We ran r²SCAN+rVV10 on the reaction O-[C3H9Si]* + AlMe2(OiPr) → O-AlMe(OiPr)* + [C3H9Si]Me (AlMe2(OiPr) = isopropoxodimethylaluminium) at a full inhibitor layer of (dimethylamino)trimethylsilane (bound by SiMe3(NMe2) + H* → SiC3H9* + C2H7N; 2.8 per nm²) on amorphous SiO2 with 4.1×10¹⁴ OH/cm² (1.45 nm² surface unit cell) (remark: one patch of a glass that a learned potential made; the slab has a lower form) and found that its reacting Si-C distance at the transition state is 2.52 Å, its reacting Al-O distance at the transition state is 1.88 Å, its reacting Si-O distance at the transition state is 2.10 Å and its reacting Al-C distance at the transition state is 2.03 Å.